Computed values

SCAN+rVV10 run on tetragonal silver tantalate, (101) slab, t_film = 9.6 Å (remark: doubtful: it includes the strain energy of another functional's geometry) finished: surface formation energy = 1.12 J m-2
DFT-HSE06 run on tetragonal Rh3CuGa4 (I4/mmm), (100) slab, t_film = 8.0 Å finished: E_vac − EF = 4.67 eV
DFT-r2SCAN run on rhombohedral AgCo4MnTe2Se6 (R3m) finished: V/N = 19.9 Å³/atom
DFT-PBEsol run on rhombohedral Mo3As2P (R32) finished: electronic density of states near the Fermi level (within about 0.4 eV) = 0.449 states/eV per atom, mixing energy relative to MoP and MoAs in the P-6m2 structure = 16.74 meV atom⁻¹